Computed values

[GGA-PBEsol] GaP, (110) facet, 3.9 Å thin film: theoretical energy band gap = 1.81 eV [experimental value: bulk GaP (F-43m): band gap 2.26 eV (approximate)]
[PBE+D3(BJ)] Mg3H2Cl4, (100) film, about 7 Å thick (on the ordered crystal's own axes): theoretical energy band gap = 4.45 eV
[HSE06@PBE] monoclinic BiSbTe₃ (space group P2₁/m): theoretical energy band gap = 0.61 eV
[GGA-PBEsol] tetragonal Nb₄N₅ (space group I4/m), (001) facet, 8.6 Å thin film: theoretical energy band gap = 0.00 eV
[rSCAN] InGa2As3 (space group Imm2), (100) surface, 8.1 Å film: theoretical energy band gap = 1.28 eV
[HSE06@PBE] cubic PtRbCsCl₆ (space group F4̄3m): theoretical energy band gap = 3.34 eV
[GGA-PBE] monoclinic Hg₃Cd₃Se₂STe₃ (space group Cm): theoretical energy band gap = 0.00 eV
[LDA] hexagonal ordered Na₀.₇₅Li₀.₂₅S (space group P6̄m2), (112̄0) facet, 4.3 Å thin film: theoretical energy band gap = 1.60 eV
[GGA-PBEsol] tetragonal Nb₄Ca₂SrBaO₁₂ (space group I4mm): theoretical energy band gap = 0.00 eV
[GGA-PBE] trigonal Co₂Rh (space group P3̄m1), (112̄0) facet, 5.2 Å thin film: theoretical energy band gap = 0.00 eV
[HSEsol] Zr4Se4TeS3, sheet: theoretical energy band gap = 0.92 eV
[GGA-PBE] alpha-cristobalite SiO₂ (space group P4₁2₁2): theoretical energy band gap = 5.64 eV [experimental value: SiO2 (amorphous, fused silica): band gap 9.0 eV (298 K)]